Computed values

At the rev-vdW-DF2 level, subsurface H interstitial in Si-terminated C49-TiSi2(021) (axes a < c < b, 1.2 H atoms/nm², most stable site 2.37 to 4.73 Å deep) (remark: the real surface would probably be partly covered by its own adatoms) shows a vertical offset of H above the highest atoms of the clean substrate of -3.88 angstrom, a d_min(H–Si) of 1.74 angstrom, a d_min(H–Ti) of 1.90 angstrom and a net charge on hydrogen (Bader partitioning) of -0.60 e. According to HSE06, Zr_Al-Zr_Al in Al1 N1 (charge -1, spin 1/2, about Cs symmetry, nucleus: Al with 4 N at 1.87 to 1.89 Å, 2.82 Å from the atom with the most spin, mean of 2 alike) has an e²qQ/h of ²⁷Al of -3.39 MHz, an electric field gradient asymmetry parameter of 0.34, a Voronoi atomic spin population ρ of 0.047 electrons, a p-projected spin magnetization within the atom's PAW sphere of 0.002 electrons and a d-orbital spin population in the atom's PAW sphere of 0.009 electrons. According to r2SCAN, P_Ta in LiNbO3-type LiTaO3 has a shortest P–O separation, defect charge -2 of 1.65 angstrom and an off-centre displacement of the P atom at charge -2 of 0.42 angstrom. At the PBEsol level, the band of the Si-O stretch of OH bonded to Si (mixed with the bend of OH bonded to Si; motion of the slab's own bonds; the higher in wavenumber of 2 such; 4 modes per cell) on α-cristobalite SiO2(101) with a single-silanol density of 4.9 nm⁻² (supercell cross-section 1.6 nm²) (remark: not checked against measurements; rough, from few k-points) shows an in-plane IR intensity per cell (x + y) of 190 km/mol. According to ωB97M-V//r²SCAN+rVV10, Ti(NMe2)4 adsorbed on Ge(100)-(2×1), with one OH and one H on each dimer, and every OH on the same side of the row (coverage 0.78 per nm², reacted: split into TiC6H19N3O (with OH from the surface, unbound) and C2H6N (on Ge), 1 Ti-N bond opened) (remark: not checked against measurements; other products may be lower) has a reactive adsorption energy relative to the gas-phase molecule (negative = exothermic) of -1.61 eV. According to HSE06 on r²SCAN geometries, a Ga atom (bonded to 4 O; 3.69 Å from the defect) at an O vacancy (charge +2; the missing O was bonded to 3 Ga; nearest metals Ga at 2.0 Å, Ga at 2.1 Å, Ga at 2.2 Å, In at 3.2 Å and Ga at 3.7 Å) in a-In-Ga-O (cation ratio In:Ga = 1:2) (remark: such values missed their lab check; a learned potential made the glass; includes a lasting rearrangement of the glass) has a ⁷¹Ga QCC (C_Q) of -21.8 MHz. According to r²SCAN+rVV10, an O vacancy near the interface of amorphous Al2O3 on monolayer MoS2 (6.2 Å into the amorphous Al2O3 from interface 1, total charge 0, reaction: the O vacancy + H2 → 2 H on its cations) (remark: one path at one site in one model; may include a change elsewhere in the stack; the H2 is bound to the site; not checked against measurements) has an energy of the reaction-path starting point relative to the neutral site and H2 at infinite separation of 0.69 eV and a final-state energy on the reaction path, measured from the unreacted neutral site and isolated H2 of -2.12 eV. According to r2SCAN, Be_i in Ni1 Si2 (space group Fm-3m) has a partial charge on beryllium from Bader analysis of 1.59 e, a Be site moment, m(Be) of 0 μ_B, a defect relaxation volume of 10.1 Å3, a minimum Be-Si distance of 2.11 angstrom and a minimum Be-Ni distance of 2.35 angstrom.